Calculated properties

formula & space group & case & functional & remark & result \\
\hline
Hf5TiN6 & P2/m & C substituting for N (site 4 of 4), 1 in 12 & HSE06 hybrid DFT & - & D(E) averaged from about 0.4 eV below to about 0.4 eV above E$_F$ 0.272 states/eV per atom \\
PtPd5 & C2/m & - & GGA-PBEsol & - & D(E) averaged from about 0.4 eV below to about 0.4 eV above E$_F$ 1.688 states/eV per atom \\
tetragonal Pt$_2$RhZn$_3$ & P4/mmm & - & GGA-PBEsol & without LO-TO splitting & maximum zone-center phonon frequency (no LO-TO splitting) 228 1/cm \\
monoclinic AsGa$_7$InP$_7$ & Pm & far pair & GGA-PBEsol & doubtful: the cells may differ in a second way, such as a distortion that only some of them made, so their differences needn't come from the stated change & pair binding energy (negative = bound) 0.087 eV \\
monoclinic manganese metagermanate (MnGeO$_3$) & C2/c & (001)-oriented surface, 10.3 Å film & GGA-PBEsol & not the ground state & total magnetic moment per atom 1.00 Bohr magnetons per atom \\
tetragonal Ge$_2$ScY$_2$(100) surface & P4/mbm & 14.5 Å film & r2SCAN meta-GGA & - & D(E) averaged from about 0.2 eV below to about 0.2 eV above E$_F$ 0.726 states/eV per atom \\
delafossite PdCoO2 & R-3m & - & SCAN+rVV10 & - & D(E) averaged from about 0.4 eV below to about 0.4 eV above E$_F$ 0.161 states/eV per atom \\
rhombohedral ordered K$_{2.5}$Li$_{0.5}$Sb & R-3m & - & GGA-PBEsol & - & bulk modulus 14 GPa \\
tetragonal AuGeP$_2$ & I-42d & neutral P monovacancy (V$_{\mathrm{P}}$), 32-atom cell & r2SCAN meta-GGA & - & D(E) averaged from about 0.4 eV below to about 0.4 eV above E$_F$ 0.407 states/eV per atom \\
hexagonal CuIn & P6$_3$/mmc & - & r²SCAN+D3(BJ)+SOC & doubtful & D(E) averaged from about 0.4 eV below to about 0.4 eV above E$_F$ 0.378 states/eV per atom \\
orthorhombic GaInO$_2$Ti$_6$ & Amm2 & - & MACE-MPA-0 (machine-learned potential) & - & VRH shear modulus G 65.13 GPa; polycrystalline Young's modulus (Hill) 170.2 GPa; maximum phonon frequency at Γ (simulation cell) 437.8 1/cm; mixing energy relative to Ti$_3$GaO and Ti$_3$InO in the Cmcm structure 7.012 meV/atom; Hill-averaged Poisson ratio 0.307; longitudinal wave speed c$_L$ in a polycrystal 6.296 km s⁻¹ \\
Ga2SiS & I-42d & (110) surface, 5.9 Å film & HSE06 hybrid DFT & - & E$_{vac}$ − E$_{CBM}$ 4.60 eV \\
LaNiRhSn2 & P4/nmm & (100) surface, 8.8 Å film & r²SCAN+rVV10 & - & D(E) averaged from about 0.2 eV below to about 0.2 eV above E$_F$ 0.701 states/eV per atom \\
tetragonal AgAlMg$_6$ & I4/mmm & - & MACE-MPA-0 (machine-learned potential) & - & formation energy per atom -0.04 eV/atom \\
tetragonal Al$_5$CoTa & P4/mmm & neutral Ta-on-Al antisite (Ta$_{\mathrm{Al}}$) (12-fold site), 28-atom cell, from the pure elements & SCAN+rVV10 & doubtful: it includes the strain energy of another functional's geometry & formation energy -0.37 eV \\
T2-B$_2$SiTa$_5$ & - & neutral B-on-Si antisite (B$_{\mathrm{Si}}$), 32-atom cell & r2SCAN meta-GGA & - & D(E) averaged from about 0.4 eV below to about 0.4 eV above E$_F$ 0.360 states/eV per atom \\
orthorhombic ordered Cd$_{0.125}$Zn$_{0.875}$O & Pmm2 & neutral Zn monovacancy (V$_{\mathrm{Zn}}$) (site 4 of 4), 32-atom cell & TM & doubtful: the moment doesn't fit the electron count, so bands are partly filled on this k-mesh & total spin moment per cell 1.709 μ_B; max. atomic spin moment m$_s$ 0.298 μ_B \\
monoclinic ordered Ge$_{0.75}$Si$_{0.25}$C & Pm & neutral C monovacancy (V$_{\mathrm{C}}$) (site 1 of 4), 32-atom cell & SOGGA & - & D(E) averaged from about 0.4 eV below to about 0.4 eV above E$_F$ 0.276 states/eV per atom \\
hexagonal CuGeSr & P-6m2 & neutral He interstitial (He$_{\mathrm{i}}$), 24-atom cell & WC & doubtful & D(E) averaged from about 0.4 eV below to about 0.4 eV above E$_F$ 0.555 states/eV per atom \\
cubic Fe$_2$Gd & Fd-3m & neutral C interstitial (C$_{\mathrm{i}}$), 24-atom cell, Fe-rich & r2SCAN meta-GGA & doubtful: it includes the strain energy of another functional's geometry & formation energy 0.46 eV \\
tetragonal ordered Sn$_{0.375}$Ge$_{0.625}$ & P-4m2 & neutral Ge monovacancy (V$_{\mathrm{Ge}}$) (next to 4 Sn), 32-atom cell, Sn-rich & SevenNet-l3i5 (machine-learned potential) & - & formation energy 0.92 eV \\
orthorhombic AuCaSi$_3$Sr & Fmmm & As-on-Si substitution (As$_{\mathrm{Si}}$) (site 1 of 2), 1 in 12 & r2SCAN meta-GGA & - & D(E) averaged from about 0.4 eV below to about 0.4 eV above E$_F$ 0.222 states/eV per atom \\
rhombohedral Al$_4$C$_6$HfZr$_2$ & R3m & neutral Hf monovacancy (V$_{\mathrm{Hf}}$), 52-atom cell, from the pure elements & r2SCAN meta-GGA & - & formation energy 9.17 eV \\
orthorhombic cobalt monogermanide (CoGe) & Pnma & (100)-oriented surface, 10.7 Å film & BEEF-vdW & - & D(E) averaged from about 0.2 eV below to about 0.2 eV above E$_F$ 0.833 states/eV per atom; spin polarization P close to the Fermi level -25.96 %; max. atomic spin moment m$_s$ 1.246 μ_B \\
Au3Ag2In & P2/m & - & GGA-PBEsol & - & average volume per atom 17.5 Å³ per atom \\
orthorhombic yttrium orthoaluminate & - & Pd-on-Al substitution (Pd$_{\mathrm{Al}}$), 25% Pd & GW (G₀W₀@r²SCAN) & - & calculated E$_{LUMO}$ − E$_{HOMO}$ 2.694 eV \\
tetragonal Cu$_4$Si$_4$YZr & P4/mmm & - & MACE-MPA-0 (machine-learned potential) & - & formation energy per atom -0.53 eV/atom \\
monoclinic AgAuSn$_2$ & P2$_1$/m & - & vdW-DF3-opt2 & - & D(E) averaged from about 0.2 eV below to about 0.2 eV above E$_F$ 0.434 states/eV per atom \\
AgVO3 & P1 & - & GAM & - & calculated maximum bandgap in the neighbourhood of the Fermi energy 1.671 eV; calculated E$_{LUMO}$ − E$_{HOMO}$ 1.671 eV \\
rhombohedral Fe$_4$Ni$_3$Pt(11-20) surface & R3m & 5.1 Å film & EAM (force field) & - & surface energy 2.03 J/m² \\
tetragonal B$_2$Fe$_2$N$_3$Y$_3$ & I4/mmm & - & PET-OMat-S (machine-learned potential) & - & bulk modulus 170 GPa \\
β′-molybdenum(VI) oxide & P2$_1$/c & Hf-on-Mo substitution (Hf$_{\mathrm{Mo}}$) (site 2 of 2), 1 in 8 & DFT-LDA & - & total spin moment per cell 2 μ_B; max. atomic spin moment m$_s$ 0.528 μ_B \\